DFT results

| formula | symmetry | case | observed | theory | remark | calculated energy gap [eV] |
|---|---|---|---|---|---|---|
| AlIr<sub>2</sub>Mn | No. 123 | - | - | HSE06 | - | 0.00 |
| pyrite-type GeN<sub>2</sub> | - | +1% biaxial strain in (001), no Poisson relaxation | - | HSE06 | - | 3.61 |
| Bi<sub>2</sub>SSc<sub>4</sub>Se | No. 119 | - | - | HSE06 | - | 0.00 |
| calcium rhodium selenide (CaRhSe3) | Cmcm, orthorhombic | ε_biax = +1% in the (001) plane | - | r2SCAN | - | 0.00 |
| CrPt5 | Cmmm | - | - | MGGAC | - | 0.00 |
| Mo<sub>3</sub>Se<sub>8</sub>V | No. 187 | - | - | r2SCAN+D3(BJ) | doubtful: the gap is so narrow that the bands may be crossed or inverted | 0.05 |
| ReSeTe<sub>3</sub>W | No. 156 | - | - | HSE06 | - | 0.00 |
| SeSnTe | No. 24 | - | - | TPSS | - | 1.21 |
| MgCoCu2B | P4/mmm | - | - | HSE06 | - | 0.00 |
| stannite Cu<sub>2</sub>GeSe<sub>4</sub>Zn | - | (100) biaxial strain, ε = -1% | unstrained Cu2GeSe4Zn (phase not stated): band gap 1.63 eV (direct) | vdW-DF3-opt2 | - | 0.00 |
| Si<sub>4</sub>Sn | No. 119 | (001) biaxial strain, ε = -1% | - | r2SCAN | - | 0.41 |
| Nb<sub>3</sub>S<sub>6</sub>Se<sub>2</sub>Ti | No. 166 | - | - | WC | - | 0.00 |